Simulation summary

Calculations on Pt2CuZn [Cmmm] with LDA yield a formation energy of -0.37 eV/atom.
Calculations on MgIrAgIn [F-43m] with MS-B86bl yield a formation energy of -0.18 eV/atom.
Calculations on ordered MgS0.25Te0.75 [Pmn21] with TPSS yield a formation energy of -1.06 eV/atom.
Calculations on ordered AgHg2BSe1.5S2.5 [P1] with LDA (remark: doubtful: it includes the strain energy of another functional's geometry) yield a formation energy of -0.23 eV/atom.
Calculations on Sb2ZrO5 [Cmc21] with PBEsol yield a formation energy of -2.07 eV/atom.
Calculations on NbPtIn [F-43m] with PET-OMat-S (machine-learned potential) yield a formation energy of -0.40 eV/atom.
Calculations on Pb3HgSTe3 [R3m] with r2SCAN yield a formation energy of -0.40 eV/atom.
With LDA, we obtain for InHOS [P21/m] (remark: doubtful: it includes the strain energy of another functional's geometry) a formation energy of -1.18 eV/atom.
With HSE06, we obtain for ZrTi4VN6 [P3m1] a formation energy of -1.67 eV/atom.
With HSE06, we obtain for MnZrO3 [R-3] a formation energy of -2.88 eV/atom.
With r2SCAN, we obtain for ScAuTe2 [R-3m] a formation energy of -0.84 eV/atom.
Calculations on NaGeCl3 [R3c] with rSCAN yield a formation energy of -1.37 eV/atom.
With LDA, we obtain for CaAg2GeSi [I4mm] a formation energy of -0.38 eV/atom.
Calculations on BaCaZnSb2 [Cmc21] with PET-OMat-S (machine-learned potential) yield a formation energy of -0.85 eV/atom.
Calculations on ordered Sc0.375In0.375Al0.125Ga0.125N [P2/m] with r²SCAN+D3(BJ) yield a formation energy of -0.98 eV/atom.
Calculations on LaAuAlSi2 [I4mm] with BLYP yield a formation energy of -0.44 eV/atom.
With MACE-MPA-0 (machine-learned potential), we obtain for Ti2WPd [P4/mmm] a formation energy of -0.37 eV/atom.
With HSE06, we obtain for YIrAl2 [Cmcm] a formation energy of -0.99 eV/atom.
Calculations on CaHfCu2 [P4/mmm] with r²SCAN+rVV10 yield a formation energy of -0.06 eV/atom.
With HSE06, we obtain for ordered Mg0.5Zn0.5Se0.25Te0.75 [P-4m2] a formation energy of -0.86 eV/atom.
With r²SCAN+D3(BJ)-ATM, we obtain for KLuRuH6 [F-43m] a formation energy of -0.47 eV/atom.
With r²SCAN+D3(BJ), we obtain for BaAlGaB2O7 [R3] (remark: doubtful: it includes the strain energy of another functional's geometry) a formation energy of -2.80 eV/atom.
Calculations on NaAlP2Se3S3 [P1] with r²SCAN+D3(BJ) yield a formation energy of -0.71 eV/atom.
With LDA, we obtain for L21 TaNi2Al a formation energy of -0.48 eV/atom.